First-principles data

At the r2SCAN meta-GGA level, the (110) surface of La₂RhSn₄ [Amm2, orthorhombic] (thickness t = 6.5 Å) shows a surface energy of 0.8 J m-2. According to SCAN, Y₂Sc₂Cu₄O₄Te₃Se [I4mm, tetragonal] (remark: doubtful: it includes the strain energy of another functional's geometry) has an excess enthalpy over a mechanical mixture of P4mm YScCu₂O₂Se₂ and P4mm YScCu₂O₂Te₂ of 9.470 meV/atom. According to optB88-vdW, a Sn substitutional on Al in RhGa₄Al [I4/mcm, tetragonal] (1/4 substitution) has a near-Fermi-level density of states (DOS, window half-width ≈ 0.4 eV) of 0.352 states/eV per atom. According to DFT (PBEsol), a Ga substitutional on Al in Cr₂AlC [R3̄m, rhombohedral] (1/7 substitution) has a lattice parameter along the a axis of 2.811 Å, a cell parameter along the c axis of 19.22 Å, an average distance from the impurity site to the 12 nearest atoms of 2.756 Å and a change in cell volume per atom of -0.087 %.